r2SCAN molecular dynamics run on clean Pt(111), one impact of a neutral 6.8 eV Xe atom, incident at 45° from the normal, on a line that passes 1.30 Å from Pt at the top and 0.93 Å from Pt at the top, slab at 0 K, depths below the host's highest atom, negative above it (remark: one trajectory, not a mean) finished: projectile's kinetic energy 1.3 fs into the simulation = 6.85 eV, projectile's kinetic energy 24 fs into the simulation = 6.89 eV, projectile's kinetic energy 44.4 fs into the simulation = 6.91 eV, projectile's kinetic energy 64.9 fs into the simulation = 6.82 eV, projectile's kinetic energy 85.6 fs into the simulation = 6.38 eV, projectile's kinetic energy 107.5 fs into the simulation = 5.18 eV
r2SCAN molecular dynamics run on fluorinated monoclinic HfO2(-111), with 18.3 F per nm², one impact of a neutral 25 eV H atom, incident along the normal, on a line that passes 1.14 Å from F 1.0 Å above the top and 1.30 Å from Hf 0.5 Å below the top, slab at 0 K, depths below the host's highest atom, negative above it (remark: one trajectory, not a mean) finished: projectile's kinetic energy 5.7 fs into the simulation = 20.84 eV, projectile's kinetic energy 6.7 fs into the simulation = 20.66 eV, projectile's kinetic energy 14.8 fs into the simulation = 22.76 eV, projectile's kinetic energy 25.5 fs into the simulation = 14.86 eV, projectile's kinetic energy 30.4 fs into the simulation = 8.79 eV, projectile's kinetic energy 34.3 fs into the simulation = 16.14 eV
r2SCAN molecular dynamics run on bare W(100), one impact of a neutral 8 eV He atom, incident along the normal, on a line that passes 1.46 Å from W at the top and 1.59 Å from W at the top, slab at 0 K, depths below the host's highest atom, negative above it (remark: one trajectory, not a mean) finished: projectile's kinetic energy 24.5 fs into the simulation = 1.37 eV, projectile's kinetic energy 28 fs into the simulation = 2.75 eV, projectile's kinetic energy 37.1 fs into the simulation = 5.81 eV, projectile's kinetic energy 44.4 fs into the simulation = 7.03 eV, projectile's kinetic energy 47.9 fs into the simulation = 7.15 eV, projectile's kinetic energy 54.9 fs into the simulation = 7.21 eV
r2SCAN molecular dynamics run on Si(100)-(2×1):Cl with one Cl per dimer Si atom, one impact of a neutral 25 eV Ar atom, incident along the normal, on a line that passes 0.51 Å from Cl 1.9 Å above the top and 0.27 Å from Si at the top, slab at 0 K, depths below the host's highest atom, negative above it (remark: one trajectory, not a mean) finished: projectile's kinetic energy 45.9 fs into the simulation = 3.02 eV, projectile's kinetic energy 63.7 fs into the simulation = 1.76 eV, projectile's kinetic energy 87.9 fs into the simulation = 1.18 eV, projectile's kinetic energy 116 fs into the simulation = 0.73 eV, projectile's kinetic energy 200 fs into the simulation = 0.28 eV, projectile's kinetic energy 242 fs into the simulation = 0.28 eV
r2SCAN molecular dynamics run on graphite(0001), one impact of a neutral 30 eV Ar atom, incident along the normal, on a line that passes 0.70 Å from C at the top and 0.72 Å from C at the top, slab at 0 K, depths below the host's highest atom, negative above it (remark: one trajectory, not a mean) finished: projectile's kinetic energy 71 fs into the simulation = 1.21 eV, projectile's kinetic energy 96.4 fs into the simulation = 1.47 eV, projectile's kinetic energy 118 fs into the simulation = 1.89 eV, projectile's kinetic energy 137.3 fs into the simulation = 2.12 eV, projectile's kinetic energy 156.9 fs into the simulation = 2.15 eV
r2SCAN molecular dynamics run on rearranged form of amorphous SiO2 with F, one impact of a neutral 35 eV Ar atom, incident along the normal, aimed at a point 0.1 Å from the middle of the widest gap between the top atoms, on a line that passes 1.84 Å from F 0.5 Å below the top and 1.56 Å from O 1.2 Å below the top, slab at 0 K, at the moment of the greatest force on the projectile (remark: the total energy wasn't well conserved; one trajectory, not a mean; a learned potential made the glass) finished: projectile kinetic energy Ek = 9.16 eV